transition state for the gas-phase protolysis reaction B(CH₃)(NH₂)₂ + NH₃ → B(NH₂)₃ + CH₄, singlet pathway / ωB97X-D3(BJ) / r(B–C) for the bond being broken: 2.00 Å / Mayer bond order for the B-C bond being cleaved: 0.65 / r(H–N) for the bond being broken: 1.24 Å / Mayer bond order for the H-N bond being cleaved: 0.46 / length of the forming B–N bond: 1.60 Å / MBO(B···N) for the bond being formed: 0.77